Computed values

Sb2STe2 [R3m], -0.5% biaxial strain in the (0001) plane
functional: LDA (VWN)
remark: doubtful: the k-points may have missed a band edge, or a crossing of bands
calculated band gap: 0.4 eV

Ge1 Si3 [P3m1], -0.8% uniaxial strain parallel to [0001]
functional: GW (G0W0@PBE)
calculated band gap: 0.8 eV

Ga2 Ni1 Pt1 [P4/mmm]
functional: PBEsol
lowest optical phonon at the zone centre (negative if imaginary): 72.51 cm⁻¹

Ge1 O8 Si1 Ti2 [Imm2], (001) in-plane biaxial strain of -3%
functional: HSE06
calculated band gap: 3.3 eV

O6 S1 W1 [P4mm]
functional: r²SCAN
calculated band gap: 1.7 eV

Mg3S2Se [P-3m1]
functional: LDA
static dielectric constant: 15

Al4 S1 Se1 Te2 [P3m1], pressure: 2 GPa
functional: PBE+D3(BJ)
lattice constant a: 3.812 Å
lattice constant c: 15.93 Å
density: 3.927 g/cm³
mean distance to the nearest neighbour: 2.494 Å
shortest distance from Te to its first shell of neighbours: 2.602 Å
longest distance from Te to its first shell of neighbours: 2.603 Å

Si5 Sn3 [P-43m]
functional: GFN1-xTB (tight binding)
shear modulus (Hill average): 26.06 GPa
Young's modulus (Hill average): 69.86 GPa
elastic constant C11: 100.6 GPa
elastic constant C12: 59.12 GPa
elastic constant C44: 30.37 GPa
Poisson's ratio (Hill average): 0.340